First-principles data

formula	system	theory	remark	result
the gas-phase reaction CoCp(chd) + NH3 → Co(NH2)(chd) + CpH	chd: 1,3-cyclohexadiene	ωB97M-V//PBE0-D3(BJ)	not checked against measurements; spin-contaminated; the products need a change of spin; the barrier from the reactants' complex may be much higher	single-step enthalpy of the transition state relative to separated reactants at 298 K 194.7 kJ/mol; Gibbs free energy of activation at 298 K and 1 bar (one step, relative to separated reactants) 237 kJ/mol; Gibbs free energy of activation at 500 K and 1 bar (one step, relative to separated reactants) 267 kJ/mol; Gibbs free energy of activation at 700 K and 1 bar (one step, relative to separated reactants) 297 kJ/mol
gas-phase reaction Ir(C5Me5)(CO)2 + NH3 → Ir(NH2)(CO)2 + C5Me5H	-	r2SCAN-D4//PBE0-D3(BJ)	not checked against measurements; the saddle lies below the separated products; the barrier from the reactants' complex may be much higher	single-step enthalpy of the transition state relative to separated reactants at 298 K 113.5 kJ/mol
gas-phase reaction GeH3(NMe2) → GeH4 + MeN=CH2	-	PBE0-D3(BJ)	not checked against measurements	single-step barrier height in enthalpy at 298 K 312.3 kJ/mol; ΔS‡ (298 K, 1 bar), one step -4 J/(mol K)
the gas-phase reaction Al(CH3O)(CH3)2 → AlH(CH3)2 + HCHO	-	rev-vdW-DF2//PBE0-D3(BJ)	the same calculation in ωB97M-V missed its lab check on main-group barriers; the saddle lies below the separated products	activation enthalpy of an individual reaction step at 298 K 174.8 kJ/mol
gas-phase reaction SiHMe(OEt)2 + H2O → SiHMe(OH)(OEt) + EtOH	-	r2SCAN-D4//PBE0-D3(BJ)	not checked against measurements; the barrier from the reactants' complex may be much higher	single-step enthalpy of the transition state relative to separated reactants at 298 K 80.5 kJ/mol
gas-phase reaction B(OiPr)3 → B(OH)(OiPr)2 + propene	-	PBE0-D3(BJ)	not checked against measurements	single-step barrier height in enthalpy at 298 K 253.2 kJ/mol; ΔS‡ (298 K, 1 bar), one step 14 J/(mol K)
oxidative addition reaction RhCl(CO)₂ + Si₂H₆ → Rh(SiH₃)₂Cl(CO)₂ in the gas phase	-	PW6B95-D3(BJ)//ωB97X-D3(BJ)	the same calculation in ωB97M-V missed its lab check on activation energies	activation enthalpy ΔH‡ at 298 K for the singlet pathway from isolated reactants -75.2 kJ/mol
gas-phase reaction SeH2 + H2O → SeH(OH) + H2	-	ωB97M-V//PBE0-D3(BJ)	not checked against measurements; the barrier from the reactants' complex may be much higher	single-step enthalpy of the transition state relative to separated reactants at 298 K 367.7 kJ/mol; Gibbs free energy of activation at 298 K and 1 bar (one step, relative to separated reactants) 406 kJ/mol; Gibbs free energy of activation at 500 K and 1 bar (one step, relative to separated reactants) 432 kJ/mol; Gibbs free energy of activation at 700 K and 1 bar (one step, relative to separated reactants) 457 kJ/mol
gas-phase reaction SiMe2(NMe2)2 + H2O → SiMe(NMe2)2(OH) + CH4	-	CCSD(T)//PBE0-D3(BJ)	not checked against measurements; the barrier from the reactants' complex may be much higher	single-step enthalpy of the transition state relative to separated reactants at 298 K 192.9 kJ/mol
gas-phase reaction Ga(NEt2)3 → GaH(NEt2)2 + EtN=CHMe	-	PBE0-D3(BJ)	not checked against measurements	single-step barrier height in enthalpy at 298 K 160.0 kJ/mol; ΔS‡ (298 K, 1 bar), one step -10 J/(mol K)
the gas-phase reaction Ru(C2H5)Cp(CO)2 + Si(OH)(CH3)(OSiH3)2 → Ru(OSi(CH3)(OSiH3)2)Cp(CO)2 + C2H6	second reactant: a molecular model of a silanol beside a methyl; surface modeled: a low-k organosilicate	ωB97M-V//ωB97X-D3(BJ)	not checked against measurements	activation enthalpy ΔH‡ at 298 K for the singlet pathway from isolated reactants 230.2 kJ/mol
gas-phase protolysis Rh(CH2CHCH2)3 + HN(CH3)2 → Rh(CH2CHCH2)2(N(CH3)2) + CH3CHCH2	-	r2SCAN-D4//ωB97X-D3(BJ)	the same calculation in ωB97M-V missed its lab check on activation energies; the saddle lies below the separated products	activation enthalpy ΔH‡ at 298 K for the singlet pathway from isolated reactants 48.9 kJ/mol
the gas-phase reaction MoO2Br2 + cyclo[NHSiH2NHSiH2] → MoO2(NHSiH2NHSiH2Br)Br	second reactant: a molecular model of a silazane ring of two Si; surface modeled: silicon nitride	PW6B95-D3(BJ)//ωB97X-D3(BJ)	not checked against measurements; a structure keeps a stray imaginary mode	activation enthalpy ΔH‡ at 298 K for the singlet pathway from isolated reactants -5.6 kJ/mol
gas-phase protolysis Rh(Me-amd)(CO)2 + HCl → RhCl(CO)2 + HMe-amd	HMe-amd: N,N'-dimethylacetamidine, Me-amd: N,N'-dimethylacetamidinate	r2SCAN-D4//ωB97X-D3(BJ)	the same calculation in ωB97M-V missed its lab check on activation energies; the saddle lies below the separated products	activation enthalpy ΔH‡ at 298 K for the singlet pathway from isolated reactants -26.8 kJ/mol
gas-phase reaction Bi(vinyl)3 → BiH(vinyl)2 + C2H2	-	ωB97M(2)//PBE0-D3(BJ)	not checked against measurements; a lower saddle may have been missed	single-step barrier height in enthalpy at 298 K 286.7 kJ/mol
the gas-phase silylation AlF3 + SiH2Cl2 → Al(SiHCl2)F2 + HF	-	ωB97M-V//ωB97X-D3(BJ)	not checked against measurements; the saddle lies below the separated products	activation enthalpy ΔH‡ at 298 K for the singlet pathway from isolated reactants 168.5 kJ/mol
gas-phase abstraction Ta((CH3)3CN)(N(CH3)2)3 + H → Ta(CH3C(CH2)(CH3)N)(N(CH3)2)3 + H2	-	PBE0-D3(BJ)//ωB97X-D3(BJ)	the same calculation in ωB97M-V missed its lab check on activation energies	Δ‡H at 298 K (doublet PES, referenced to separated reactants) 27.4 kJ/mol
MoCl₅ + SiH₄ → Mo(SiH₃)Cl₄ + HCl (silylation, gas phase)	-	ωB97M-V//ωB97X-D3(BJ) (ωB97X-V for some structures)	not checked against measurements	Δ‡H at 298 K (doublet PES, referenced to separated reactants) 79.8 kJ/mol
gas-phase reaction SnCl4 + H2O → SnCl3(OH) + HCl	-	PBE0-D3(BJ)	not checked against measurements; the saddle lies below the separated products; the barrier from the reactants' complex may be much higher	single-step enthalpy of the transition state relative to separated reactants at 298 K 55.9 kJ/mol; entropy of activation at 298 K and 1 bar (elementary step, from separated reactants) -129 J/(mol K)
gas-phase reaction AlH2(iPr-amd) → AlH2(CH3) + CH3CH(CH3)NCNCH(CH3)CH3	iPr-amd: N,N'-diisopropylacetamidinate	CCSD(T)//PBE0-D3(BJ)	the same calculation in ωB97M-V missed its lab check on main-group barriers; the saddle lies below the separated products; a bond opens before this saddle, over an unknown barrier	activation enthalpy of an individual reaction step at 298 K 252.0 kJ/mol
gas-phase reaction SiH2I2 → SiI2 + H2	-	rev-vdW-DF2//PBE0-D3(BJ)	the same calculation in ωB97M-V missed its lab check on main-group barriers	activation enthalpy of an individual reaction step at 298 K 230.7 kJ/mol
gas-phase reaction HfCpCl3 + B(OH)(OSiH3)2 → Hf(OB(OSiH3)2)Cl3 + CpH	second reactant: a molecular model of boron's hydroxyl; surface modeled: silica	r2SCAN-D4//ωB97X-D3(BJ)	not checked against measurements; another of the model's groups binds in the highest saddle, which may lie too low; part of the path wasn't followed, so the barrier may be higher	activation enthalpy ΔH‡ at 298 K for the singlet pathway from isolated reactants 56.0 kJ/mol
the gas-phase silylation CoCp2 + SiH4 → Co(SiH3)Cp + CpH	-	r2SCAN-D4//ωB97X-D3(BJ)	not checked against measurements; the saddle lies below the separated products; part of the path wasn't followed, so the barrier may be higher	Δ‡H at 298 K (doublet PES, referenced to separated reactants) 91.6 kJ/mol
gas-phase proton-transfer reaction HfCl₄ + N₂H₄ → Hf(NH₂NH)Cl₃ + HCl	-	PW6B95-D3(BJ)//ωB97X-D3(BJ)	the same calculation in ωB97M-V missed its lab check on activation energies; the saddle lies below the separated products	activation enthalpy ΔH‡ at 298 K for the singlet pathway from isolated reactants 14.3 kJ/mol
gas-phase reaction SeCl2 + NH3 → SeCl(NH2) + HCl	-	ωB97M-V//PBE0-D3(BJ)	not checked against measurements; the barrier from the reactants' complex may be much higher	single-step enthalpy of the transition state relative to separated reactants at 298 K 13.2 kJ/mol; Gibbs free energy of activation at 298 K and 1 bar (one step, relative to separated reactants) 58 kJ/mol; Gibbs free energy of activation at 500 K and 1 bar (one step, relative to separated reactants) 89 kJ/mol; Gibbs free energy of activation at 700 K and 1 bar (one step, relative to separated reactants) 120 kJ/mol
gas-phase reaction AuMe3(PMe3) + H2O → AuMe2(OH)(PMe3) + CH4	-	r2SCAN-D4//PBE0-D3(BJ)	not checked against measurements; the barrier from the reactants' complex may be much higher	single-step enthalpy of the transition state relative to separated reactants at 298 K 115.9 kJ/mol
gas-phase reaction Ru(cyclo[CHCHCHCHN])(EtCp) + SiH(NH2)3 → RuH(cyclo[CHCHCHCHN]) + Si(NH2)3(cyclo[C(CH2CH3)CHCHCHCH])	second reactant: a molecular model of a hydride on nitride; surface modeled: silicon nitride	PBE0-D3(BJ)//ωB97X-D3(BJ)	not checked against measurements; the saddle lies below the separated products; another of the model's groups binds in the highest saddle, which may lie too low	activation enthalpy ΔH‡ at 298 K for the singlet pathway from isolated reactants 195.5 kJ/mol
gas-phase abstraction reaction of H atoms with In(CH₃)₃ to give In(CH₂)(CH₃)₂ and H₂	-	CCSD(T)//ωB97X-D3(BJ)	the same calculation in ωB97M-V missed its lab check on activation energies; its basis overbinds saddles with such heavy atoms, so the barrier is probably too low	Δ‡H at 298 K (doublet PES, referenced to separated reactants) 31.8 kJ/mol
BBr₃ + Si₂H₆ → BBr₂SiH₃ + SiH₃Br (silylation, gas phase)	-	CCSD(T)//ωB97X-D3(BJ)	not checked against measurements; its basis overbinds saddles with such heavy atoms, so the barrier is probably too low	activation enthalpy ΔH‡ at 298 K for the singlet pathway from isolated reactants 141.7 kJ/mol
the gas-phase addition WO2Cl2 + HI → WO(OH)Cl2I	-	r2SCAN-D4//ωB97X-D3(BJ)	not checked against measurements; part of the path wasn't followed, so the barrier may be higher	activation enthalpy ΔH‡ at 298 K for the singlet pathway from isolated reactants 29.8 kJ/mol
gas-phase reaction Al(iPr-amd)(CH3)2 → Al(CH3)3 + CH3CH(CH3)NCNCH(CH3)CH3	iPr-amd: N,N'-diisopropylacetamidinate	rev-vdW-DF2//PBE0-D3(BJ)	the same calculation in ωB97M-V missed its lab check on main-group barriers; the saddle lies below the separated products; a bond opens before this saddle, over an unknown barrier	activation enthalpy of an individual reaction step at 298 K 223.4 kJ/mol
the gas-phase reaction AsH2(NEt2) → AsH + HNEt2	-	ωB97M(2)//PBE0-D3(BJ)	not checked against measurements; the products need a change of spin	single-step barrier height in enthalpy at 298 K 171.7 kJ/mol